PBEsol run on Ga2AlPSb2 [P3m1, #156], (10-10) plane strained biaxially by +2%, remaining dimensions unchanged finished: density of states within about 0.2 eV of the Fermi level = 0.048 states/eV per atom, energy relative to the unstrained cell = 8.859 meV/atom, mean in-plane stress, positive in tension = 2.626 GPa